Computed values

ZnVO₃ (space group Pnma), (001) facet, slab thickness = 10.1 Å by r2SCAN -> DOS near EF (about ±0.2 eV) 0.246 states/eV per atom, spin polarisation in the vicinity of the Fermi level 100 %, largest local magnetic moment (spin contribution) 1.142 μ_B
ordered AlAs₀.₄Sb₀.₆ (space group Cm), (010) facet, slab thickness = 8.4 Å by MS2 (remark: doubtful: it includes the strain energy of another functional's geometry) -> E_surf 0.71 J/m^2
CsKNa₂Te₂ (space group P3̄m1) by WC -> electron band mass 0.21 mₑ
PdAuIn (space group R3̄m), (112̄0) facet, slab thickness = 6.6 Å by PBEsol -> E_surf 0.92 J/m^2
Cs₇Fe₄F₁₅ (space group P2₁/c), Al substituting for Fe (AlFe) (site 1 of 2), substituted fraction x = 1/8 by r2SCAN -> a-axis length 7.888 Å, unit-cell edge length b 11.02 Å, length of lattice vector c 11.61 Å, mean dopant-site bond length (CN = 6) 1.828 Å, change in cell volume per atom -0.779 %
strontium hexaboride (space group Pm3̄m), (110) facet, slab thickness = 5.9 Å by r2SCAN -> E_surf 2.94 J/m^2
CrIr₂ (space group P6̄2m), (101̄0) facet, slab thickness = 6.2 Å by TM (remark: doubtful: it includes the strain energy of another functional's geometry) -> E_surf 3.11 J/m^2
Cu2Sn3, (0001) film, about 13 Å thick, with In for the outermost Sn by PBEsol+SOC -> work function 4.05 eV
MgHf5N6 (space group C2/m) by PBEsol -> heat of formation -1.89 eV atom⁻¹
ScTa2Ru (space group Immm), (010) surface, 9.0 Å film by r2SCAN -> work function 4.43 eV
Cs₂Fe₂I₅Br (space group Cm) by HSE06 (remark: doubtful: the cells may be in different spin or electronic states, so their differences needn't come from the stated change) -> calculated E_gap 1.52 eV
Cs₂Rb₂OAt₂ (space group I4/mmm), (100) facet, slab thickness = 11.3 Å by HSE06 -> valence band maximum below the vacuum level 3.63 eV
ordered CdSe₀.₇₅Te₀.₂₅ (space group Pm), P substituting for Se (PSe) (site 3 of 3), substituted fraction x = 1/12 by HSE06 (remark: doubtful: it includes the strain energy of another functional's geometry) -> substitution energy E_sub 2.57 eV
IrCoGe₄ (space group P4/mmm), (101) facet, slab thickness = 6.6 Å by BLYP (remark: doubtful: it includes the strain energy of another functional's geometry) -> E_surf 0.33 J/m^2
CrN (space group I4/mmm), Mn substituting for Cr, 1 in 16 by HSE06 (remark: doubtful: the k-mesh, or the interpolation on it, may be too coarse) -> calculated energy gap between occupied and unoccupied states 0.000 eV
Au₃SnP₇ (space group P2₁/m) by r2SCAN -> calculated energy gap between occupied and unoccupied states 0.120 eV
Na₂LaSbS₄ (space group P2/m) by r2SCAN -> ρ 3.728 g/cm³, average nearest-neighbor distance ⟨dNN⟩ 2.838 Å, a-axis length 7.052 Å, unit-cell edge length b 4.099 Å, length of lattice vector c 7.111 Å, ∠(a, c) of the conventional cell 109.6 deg
CuCo3Ni2S8 (space group R3m), neutral Cu-on-Co antisite, 28-atom cell, from the pure elements by r2SCAN+rVV10 (remark: doubtful: it includes the strain energy of another functional's geometry) -> formation energy 1.53 eV
InGaAl₄As₆ (space group Pm), Zn substituting for Al (ZnAl) (site 2 of 4), substituted fraction x = 1/16 by PBEsol (remark: doubtful) -> substitution energy E_sub 1.02 eV
La3Ti2N6 (space group I4/mmm), (101) surface, 3.9 Å film by r2SCAN+SOC (remark: doubtful: it includes the strain energy of another functional's geometry) -> E_surf 1.18 J/m^2
TiWRu₃Co₃ (space group P4̄m2), Hf substituting for Ti (HfTi), substituted fraction x = 1/4 by r2SCAN -> a-axis length 3.719 Å, length of lattice vector c 7.417 Å, mean dopant-site bond length (CN = 12) 2.710 Å, change in cell volume per atom 1.158 %
PdAu (space group C2/m), neutral Au antisite on the Pd site (AuPd), gold-rich, 36 atoms/cell by r2SCAN+SOC (remark: doubtful: it includes the strain energy of another functional's geometry) -> formation energy -0.25 eV
SrNi₂ZnF₈ (space group Cmmm) by r2SCAN+rVV10 (remark: doubtful) -> electron band mass 6.60 mₑ
Mg₃Y₂Au₄ (space group P3̄m1), (101̄0) facet, slab thickness = 4.1 Å by HSE06 -> DOS near EF (about ±0.2 eV) 0.454 states/eV per atom
CsRbTeSe (space group P3m1), Sb substituting for Te (SbTe), substituted fraction x = 1/9 by HSE06 -> total spin moment per cell 1 μ_B, largest local magnetic moment (spin contribution) 0.447 μ_B
Zr2Ti4MoN7 (space group P-1), neutral N vacancy (next to 2 Mo and 4 Ti), 42-atom cell by HSEsol -> DOS near EF (about ±0.4 eV) 0.255 states/eV per atom
TaPt₂S₂Se₄ (space group P3m1) by vdW-DF-cx -> DOS near EF (about ±0.4 eV) 0.260 states/eV per atom
Ba2MgP2 (space group Cmc21), (100) surface, 8.9 Å film by BEEF-vdW -> valence band maximum below the vacuum level 3.51 eV
In5Ga3N8 (space group Pm), P substituting for N (site 7 of 8), 1 in 16 by r2SCAN -> a-axis length 5.973 Å, unit-cell edge length b 3.429 Å, length of lattice vector c 11.26 Å, mean dopant-site bond length (CN = 4) 2.335 Å, change in cell volume per atom 3.646 %
Al₅InSb₆ (space group P31m) by HSE06 -> calculated E_gap 1.47 eV
SrLa₂Ag (space group P4mm), (110) facet, slab thickness = 5.3 Å by HSE03 (remark: doubtful) -> work function 2.52 eV
Tl₂HgBr₄ (space group C2/m), (001) facet, slab thickness = 7.4 Å by PBEsol -> valence band maximum below the vacuum level 5.66 eV